Computed values

We ran HSE06 on Li on Zn's site next to Na on Zn's site in wurtzite ZnO [P63mc] (charge -1, spin 1/2, about C1 symmetry, nucleus: O with 1 Li at 1.93 Å and 3 Zn at 1.93 to 1.95 Å, 2.92 Å from the atom with the most spin) and found that its net p-electron spin within the atom's projector augmented-wave sphere is 0.047 electrons.

When diffusion of the Si self-interstitial along the coincidence interface of B20 CoSi(001) with TiN(001) (matched at 4:9 surface cells, rotated by 0°, TiN strained by -2.4% and -2.4%) is calculated with RPBE (remark: the same calculation in r2SCAN missed its lab check; an idealized interface; not relaxed in its magnetic state; the defect's lowest form includes an antisite, and might come apart; the interface was relaxed in a higher electronic state), the lowest-direction migration energy relative to bulk is 0.90 eV and the migration barrier in the easiest direction minus the bulk's, plus the segregation energy is -3.34 eV.

When a Zn atom (bonded to 4 O; 3.13 Å from the defect) at an O vacancy (charge +2; the missing O was bonded to 3 In and 1 Zn; nearest metals Zn at 2.1 Å, In at 2.5 Å, In at 2.6 Å, In at 2.8 Å and Zn at 3.1 Å) in amorphous 5:1:3 indium-gallium-zinc oxide is calculated with r²SCAN (remark: such values missed their lab check; a learned potential made the glass; includes a lasting rearrangement of the glass), the ⁶⁷Zn quadrupolar coupling constant C_Q is -5.7 MHz and the EFG tensor asymmetry is 0.47.

When the decomposition of TiI4* to TiI3* + I* over aluminum-terminated Al3Ti(110) with preadsorbed titanium (17.9 atoms/nm²) (1.4 nm² surface supercell) is calculated with r²SCAN+rVV10//rev-vdW-DF2 (remark: the same calculation in rev-vdW-DF2 missed its lab check on clean surfaces' barriers; may include the slab's own magnetism; the program warned about an electronic state; it may split as it lands; the top lies below the separated reactants or products), the forward barrier E_a,fwd, referenced to the adsorbed reactant is -0.03 eV.

We ran rev-vdW-DF2 on the band of the wag of OH2 bonded to La (mixed with the rock of OH2 bonded to La; one mode per cell) at the reacting site before the step La-O-H* + HfCl4 → La-O-HfCl3* + HCl (earlier: LaCp3 binds at O-H and loses Cp as CpH, then H2O replaces the grafted group's Cp with OH, releasing CpH (twice)) on SiO2(101) (α-cristobalite, 4.9 single silanols/nm²) (1.6 nm² cell) (remark: such values missed their lab check in r2SCAN+rVV10; other bonds also changed, which the equation doesn't show; less sure, as it couples to atoms that were held) and found that its harmonic vibrational wavenumber ν̃ is 608 cm-1.

When the Nb–Si complex (Nb(Hf)–Si(Hf)) in monoclinic HfO2 (net spin 1 μB at charge 0 and 2 μB at charge -1, in a metastable form at charge -1) is calculated with HSE06, the (−/0) defect level above the top of the valence band is 5.01 eV and the (−/0) defect level below the bottom of the conduction band is 0.71 eV.

We ran RPBE on MgF2 [#136] (rutile-type structure, in shear on (010) along [001], other stresses relaxed) and found that its true stress in shear at 35.9% strain is 11.0 GPa, its true stress in shear at 36.8% strain is 10.5 GPa and its true stress in shear at 38.5% strain is 8.92 GPa.

We ran r²SCAN on interstitial O in MgO (charge 0, D3d symmetry) and found that its d(O–O) at the defect is 1.423 angstrom and its total spin moment m_spin is 0 μB.